The reaction Si-O + NH3 → Si-NH2 + H-O of one molecule with one Si-O bond in amorphous SiO2 with one OH group to six Si (modelled as Si36O75H6) (at one 1.63 Å bond picked for a low transition state, with the attacked Si bonded to 4 O, and the leaving O to 2 Si at an angle of 138° to the bond) was studied in transition-state theory on r2SCAN+rVV10 (remark: not checked against measurements; the glass is a bond-switching model; may be several orders of magnitude too high; rough, as the saddle's unstable mode wasn't resolved; no tunnelling or back reaction), where its base-10 logarithm of the unimolecular rate constant in s⁻¹ for reaction of the pre-reactive complex at 25 °C equals 0.4 and its log10 of the reaction rate per bond in s⁻¹ at 25 °C, in equilibrium with the gas at 1 bar equals 0.2. an isolated N⁰–Ba⁰ atom pair (most stable electronic state found within the spin-unrestricted approach) was studied in scalar-relativistic r2SCAN, where its excess of α over β electrons at an interatomic distance of 1.1 Å equals 1, its excess of α over β electrons at an interatomic distance of 1.2 Å equals 1, its excess of α over β electrons at an interatomic distance of 1.3 Å equals 1, its excess of α over β electrons at an interatomic distance of 1.4 Å equals 1, its excess of α over β electrons at an interatomic distance of 1.5 Å equals 1 and its excess of α over β electrons at an interatomic distance of 1.6 Å equals 1. The reaction O-H* + MoOCl4 → O-MoCl4(OH)* on amorphous Ta2O5 with 4.7×10¹⁴ OH/cm² (1.27 nm² supercell) was studied in rev-vdW-DF2//r2SCAN+rVV10 (remark: r2SCAN+rVV10 missed its lab check on barriers; one patch of a glass that a learned potential made; the slab has a lower form), where its apparent barrier (transition state vs. separated reactants) equals -0.72 eV. Within PBEsol, Cu at the Σ3 (111)[1-10] symmetric tilt grain boundary in fcc Al (one solute atom per 0.83 nm²) (remark: only its sign in r2SCAN was checked against measurements) is found to have a solute-induced change in the work of separation per solute atom in the Rice-Wang model, lowest-energy site on either fracture surface (negative = embrittling) of 0.01 eV.